First-principles data

r2SCAN+D3(BJ) gives Cd3Zn2S3Se2 (R3m) a calculated band gap of 1.2 eV.